Calculations on amorphous Ta47Bi19Hf18Ti16 oxide with r²SCAN+rVV10 (remark: a learned potential made the glass) yield an isochoric specific heat capacity from harmonic phonons at 500 K of 0.350 J g⁻¹ K⁻¹ and an isochoric specific heat capacity from harmonic phonons at 600 K of 0.362 J g⁻¹ K⁻¹.

With r2SCAN meta-GGA, we obtain for glassy iron-silicon-boron-phosphorus (63 at.% Fe, 14 at.% Si, 5 at.% B and 18 at.% P) (remark: a learned potential made the glass) an isochoric specific heat capacity from harmonic phonons at 500 K of 0.524 J g⁻¹ K⁻¹ and an isochoric specific heat capacity from harmonic phonons at 600 K of 0.532 J g⁻¹ K⁻¹.

Calculations on Nb-Ge-Zr-O glass (cation ratio Nb:Ge:Zr = 72:14:14) with r²SCAN+rVV10 (remark: a learned potential made the glass) yield an isochoric specific heat capacity from harmonic phonons at 100 K of 0.201 J g⁻¹ K⁻¹, an isochoric specific heat capacity from harmonic phonons at 150 K of 0.303 J g⁻¹ K⁻¹, an isochoric specific heat capacity from harmonic phonons at 200 K of 0.381 J g⁻¹ K⁻¹, an isochoric specific heat capacity from harmonic phonons at 250 K of 0.440 J g⁻¹ K⁻¹, an isochoric specific heat capacity from harmonic phonons at 300 K of 0.484 J g⁻¹ K⁻¹ and an isochoric specific heat capacity from harmonic phonons at 400 K of 0.542 J g⁻¹ K⁻¹.

Calculations on Si0.605N0.395:H glass (14 at.% H, 2.393 g/cm3) with r²SCAN+rVV10 (remark: a learned potential made the glass) yield an isochoric specific heat capacity from harmonic phonons at 500 K of 0.993 J g⁻¹ K⁻¹ and an isochoric specific heat capacity from harmonic phonons at 600 K of 1.06 J g⁻¹ K⁻¹.

Calculations on germanium-selenium-sulfur glass (28 at.% Ge, 39 at.% Se and 33 at.% S) with r²SCAN+rVV10 (remark: a learned potential made the glass) yield an isochoric specific heat capacity from harmonic phonons at 500 K of 0.390 J g⁻¹ K⁻¹ and an isochoric specific heat capacity from harmonic phonons at 600 K of 0.394 J g⁻¹ K⁻¹.

With r²SCAN+rVV10, we obtain for SiC4 glass (3.101 g/cm3) (remark: a learned potential made the glass; the glass is under strong stress) an isochoric specific heat capacity from harmonic phonons at 500 K of 1.10 J g⁻¹ K⁻¹ and an isochoric specific heat capacity from harmonic phonons at 600 K of 1.22 J g⁻¹ K⁻¹.

Calculations on germanium-silicon-selenium glass (46 at.% Ge, 17 at.% Si and 37 at.% Se) with r²SCAN+rVV10 (remark: a learned potential made the glass) yield an isochoric specific heat capacity from harmonic phonons at 100 K of 0.224 J g⁻¹ K⁻¹, an isochoric specific heat capacity from harmonic phonons at 150 K of 0.280 J g⁻¹ K⁻¹, an isochoric specific heat capacity from harmonic phonons at 200 K of 0.311 J g⁻¹ K⁻¹, an isochoric specific heat capacity from harmonic phonons at 250 K of 0.329 J g⁻¹ K⁻¹, an isochoric specific heat capacity from harmonic phonons at 300 K of 0.340 J g⁻¹ K⁻¹ and an isochoric specific heat capacity from harmonic phonons at 400 K of 0.352 J g⁻¹ K⁻¹.

Calculations on amorphous B56H44 at 1.771 g/cm³ with r²SCAN+rVV10 (remark: a learned potential made the glass; the glass is under strong stress) yield an isochoric specific heat capacity from harmonic phonons at 500 K of 2.25 J g⁻¹ K⁻¹ and an isochoric specific heat capacity from harmonic phonons at 600 K of 2.52 J g⁻¹ K⁻¹.

With r²SCAN+rVV10, we obtain for IGZO glass (Ga:In:Zn = 68:25:7) (remark: a learned potential made the glass) an isochoric specific heat capacity from harmonic phonons at 100 K of 0.194 J g⁻¹ K⁻¹, an isochoric specific heat capacity from harmonic phonons at 150 K of 0.284 J g⁻¹ K⁻¹, an isochoric specific heat capacity from harmonic phonons at 200 K of 0.354 J g⁻¹ K⁻¹, an isochoric specific heat capacity from harmonic phonons at 250 K of 0.407 J g⁻¹ K⁻¹, an isochoric specific heat capacity from harmonic phonons at 300 K of 0.447 J g⁻¹ K⁻¹ and an isochoric specific heat capacity from harmonic phonons at 400 K of 0.498 J g⁻¹ K⁻¹.

Calculations on germanium-arsenic-selenium glass (18 at.% Ge, 40 at.% As and 42 at.% Se) with r²SCAN+rVV10 (remark: a learned potential made the glass) yield an isochoric specific heat capacity from harmonic phonons at 100 K of 0.219 J g⁻¹ K⁻¹, an isochoric specific heat capacity from harmonic phonons at 150 K of 0.267 J g⁻¹ K⁻¹, an isochoric specific heat capacity from harmonic phonons at 200 K of 0.290 J g⁻¹ K⁻¹, an isochoric specific heat capacity from harmonic phonons at 250 K of 0.302 J g⁻¹ K⁻¹, an isochoric specific heat capacity from harmonic phonons at 300 K of 0.309 J g⁻¹ K⁻¹ and an isochoric specific heat capacity from harmonic phonons at 400 K of 0.317 J g⁻¹ K⁻¹.

With r²SCAN+rVV10, we obtain for (Hf0.55Zr0.29Si0.16)O2 glass (remark: a learned potential made the glass) an isochoric specific heat capacity from harmonic phonons at 100 K of 0.136 J g⁻¹ K⁻¹, an isochoric specific heat capacity from harmonic phonons at 150 K of 0.208 J g⁻¹ K⁻¹, an isochoric specific heat capacity from harmonic phonons at 200 K of 0.264 J g⁻¹ K⁻¹, an isochoric specific heat capacity from harmonic phonons at 250 K of 0.307 J g⁻¹ K⁻¹, an isochoric specific heat capacity from harmonic phonons at 300 K of 0.339 J g⁻¹ K⁻¹ and an isochoric specific heat capacity from harmonic phonons at 400 K of 0.382 J g⁻¹ K⁻¹.

With r²SCAN+rVV10, we obtain for Si23.8B10.4Ba4.2O49.9N11.7 glass (remark: a learned potential made the glass) an isochoric specific heat capacity from harmonic phonons at 500 K of 0.829 J g⁻¹ K⁻¹ and an isochoric specific heat capacity from harmonic phonons at 600 K of 0.886 J g⁻¹ K⁻¹.

With r²SCAN+rVV10, we obtain for Hf-Si-Al-Mg-O glass (cation ratio Hf:Si:Al:Mg = 54:24:11:11) (remark: a learned potential made the glass) an isochoric specific heat capacity from harmonic phonons at 500 K of 0.440 J g⁻¹ K⁻¹ and an isochoric specific heat capacity from harmonic phonons at 600 K of 0.459 J g⁻¹ K⁻¹.

Calculations on (Hf0.88Si0.12)O2 glass with r²SCAN+rVV10 (remark: a learned potential made the glass) yield an isochoric specific heat capacity from harmonic phonons at 500 K of 0.342 J g⁻¹ K⁻¹ and an isochoric specific heat capacity from harmonic phonons at 600 K of 0.355 J g⁻¹ K⁻¹.

With r²SCAN+rVV10, we obtain for IGZO glass (In:Zn:Ga = 59:27:14) (remark: a learned potential made the glass) an isochoric specific heat capacity from harmonic phonons at 100 K of 0.184 J g⁻¹ K⁻¹, an isochoric specific heat capacity from harmonic phonons at 150 K of 0.265 J g⁻¹ K⁻¹, an isochoric specific heat capacity from harmonic phonons at 200 K of 0.326 J g⁻¹ K⁻¹, an isochoric specific heat capacity from harmonic phonons at 250 K of 0.369 J g⁻¹ K⁻¹, an isochoric specific heat capacity from harmonic phonons at 300 K of 0.400 J g⁻¹ K⁻¹ and an isochoric specific heat capacity from harmonic phonons at 400 K of 0.439 J g⁻¹ K⁻¹.

Calculations on amorphous Sn72W18Si10 oxide with r²SCAN+rVV10 (remark: a learned potential made the glass) yield an isochoric specific heat capacity from harmonic phonons at 500 K of 0.442 J g⁻¹ K⁻¹ and an isochoric specific heat capacity from harmonic phonons at 600 K of 0.460 J g⁻¹ K⁻¹.

With r²SCAN+rVV10, we obtain for (Ge0.89Ti0.11)O2 glass (remark: a learned potential made the glass) an isochoric specific heat capacity from harmonic phonons at 500 K of 0.628 J g⁻¹ K⁻¹ and an isochoric specific heat capacity from harmonic phonons at 600 K of 0.656 J g⁻¹ K⁻¹.

With r²SCAN+rVV10, we obtain for amorphous As38Se37Te25 (remark: a learned potential made the glass) an isochoric specific heat capacity from harmonic phonons at 100 K of 0.205 J g⁻¹ K⁻¹, an isochoric specific heat capacity from harmonic phonons at 150 K of 0.239 J g⁻¹ K⁻¹, an isochoric specific heat capacity from harmonic phonons at 200 K of 0.254 J g⁻¹ K⁻¹, an isochoric specific heat capacity from harmonic phonons at 250 K of 0.262 J g⁻¹ K⁻¹, an isochoric specific heat capacity from harmonic phonons at 300 K of 0.267 J g⁻¹ K⁻¹ and an isochoric specific heat capacity from harmonic phonons at 400 K of 0.272 J g⁻¹ K⁻¹.

With r²SCAN+rVV10, we obtain for germanium-tellurium-sulfur glass (19 at.% Ge, 47 at.% Te and 34 at.% S) (remark: a learned potential made the glass) an isochoric specific heat capacity from harmonic phonons at 500 K of 0.286 J g⁻¹ K⁻¹ and an isochoric specific heat capacity from harmonic phonons at 600 K of 0.289 J g⁻¹ K⁻¹.

With r²SCAN+rVV10, we obtain for amorphous Hf62Al27La11 oxide (remark: a learned potential made the glass) an isochoric specific heat capacity from harmonic phonons at 500 K of 0.382 J g⁻¹ K⁻¹ and an isochoric specific heat capacity from harmonic phonons at 600 K of 0.396 J g⁻¹ K⁻¹.

With r2SCAN meta-GGA, we obtain for amorphous Fe73B22Mo5 (remark: a learned potential made the glass) an isochoric specific heat capacity from harmonic phonons at 500 K of 0.488 J g⁻¹ K⁻¹ and an isochoric specific heat capacity from harmonic phonons at 600 K of 0.497 J g⁻¹ K⁻¹.

With r²SCAN+rVV10, we obtain for Zr-Ti-Pb-O glass (cation ratio Zr:Ti:Pb = 50:30:20) (remark: a learned potential made the glass) an isochoric specific heat capacity from harmonic phonons at 100 K of 0.174 J g⁻¹ K⁻¹, an isochoric specific heat capacity from harmonic phonons at 150 K of 0.261 J g⁻¹ K⁻¹, an isochoric specific heat capacity from harmonic phonons at 200 K of 0.328 J g⁻¹ K⁻¹, an isochoric specific heat capacity from harmonic phonons at 250 K of 0.377 J g⁻¹ K⁻¹, an isochoric specific heat capacity from harmonic phonons at 300 K of 0.413 J g⁻¹ K⁻¹ and an isochoric specific heat capacity from harmonic phonons at 400 K of 0.457 J g⁻¹ K⁻¹.

With r²SCAN+rVV10, we obtain for Hf-Si-La-O glass (cation ratio Hf:Si:La = 52:32:16) (remark: a learned potential made the glass) an isochoric specific heat capacity from harmonic phonons at 100 K of 0.142 J g⁻¹ K⁻¹, an isochoric specific heat capacity from harmonic phonons at 150 K of 0.209 J g⁻¹ K⁻¹, an isochoric specific heat capacity from harmonic phonons at 200 K of 0.262 J g⁻¹ K⁻¹, an isochoric specific heat capacity from harmonic phonons at 250 K of 0.303 J g⁻¹ K⁻¹, an isochoric specific heat capacity from harmonic phonons at 300 K of 0.335 J g⁻¹ K⁻¹ and an isochoric specific heat capacity from harmonic phonons at 400 K of 0.379 J g⁻¹ K⁻¹.

Calculations on tin-germanium-tellurium-selenium glass (14 at.% Sn, 23 at.% Ge, 32 at.% Te and 31 at.% Se) with r²SCAN+rVV10 (remark: a learned potential made the glass) yield an isochoric specific heat capacity from harmonic phonons at 100 K of 0.193 J g⁻¹ K⁻¹, an isochoric specific heat capacity from harmonic phonons at 150 K of 0.221 J g⁻¹ K⁻¹, an isochoric specific heat capacity from harmonic phonons at 200 K of 0.233 J g⁻¹ K⁻¹, an isochoric specific heat capacity from harmonic phonons at 250 K of 0.240 J g⁻¹ K⁻¹, an isochoric specific heat capacity from harmonic phonons at 300 K of 0.244 J g⁻¹ K⁻¹ and an isochoric specific heat capacity from harmonic phonons at 400 K of 0.248 J g⁻¹ K⁻¹.